Formula	Space group	Case	Functional	Remark	Result
tetragonal Al-Ti compound Al₃Ti	I4/mmm, #139	unsupported 1.37-nm-thick nanosheet with (112) faces, made, D022 structure, 6 atomic layers, 300 K, current along [1-10]	r2SCAN	not checked against measurements; magnetic here, unlike the bulk, perhaps spuriously; functionals differ widely on its moments	Sharvin conductance per unit width with E_F shifted by -0.2 eV 6.47 G₀/nm; Sharvin conductance per unit width with E_F shifted by -0.1 eV 5.89 G₀/nm; Sharvin conductance per unit width with E_F shifted by +0.1 eV 4.90 G₀/nm; Sharvin conductance per unit width with E_F shifted by +0.2 eV 5.13 G₀/nm
cubic Mo	Im-3m, #229	unsupported 2.9-nm-thick nanosheet with (110) faces, made, 13 atomic layers, with 7.1 F atoms/nm² adsorbed in an ordered layer on the top face, 300 K, current along [1-1-1]	PBEsol on rescaled r²SCAN geometries	not checked against measurements	ballistic conductance per unit width 41.2 G₀/nm; ballistic conductance per unit area 1.11 ×10¹⁵ S/m²; area-normalized ballistic conductance relative to bulk 0.860; relative conductivity σ/σ_bulk (constant-τ approximation, same τ for both) 0.677; ballistic conductance normalized to the clean-film value in the same crystallographic direction 0.838